Computed values

formula	space group	system	theory	remark	result
LiGaS₂	I-42d	-	r2SCAN meta-GGA	-	hole mass (harmonic mean over directions) 0.628 m_e; shear modulus (Hill average) 23.56 GPa; Young's modulus (Hill average) 60.82 GPa; elastic constant C11 69.07 GPa; elastic constant C12 30.19 GPa
GaAl₂Se₃	C2/m	on the lattice of GaAl2Te3	rev-vdW-DF2	-	hole mass (harmonic mean over directions) 0.937 m_e
CI₂Se₄	Pna2₁	-	vdW-DF3-opt1	-	hole mass (harmonic mean over directions) 1.737 m_e
Cs₄CdSc₂Cl₁₂	R-3m	-	r2SCAN meta-GGA	doubtful	hole mass (harmonic mean over directions) 1.869 m_e